DFT results

Crystal & Symmetry & Theory & Remark & Mixing energy relative to Sr$_2$Ir$_3$Rh and Ca$_2$Ir$_3$Rh in the R-3m structure [meV/atom] \\
\hline
SrCaIr$_3$Rh & R3m, rhombohedral & optB88-vdW & doubtful: it includes the strain energy of another functional's geometry & 11.60 \\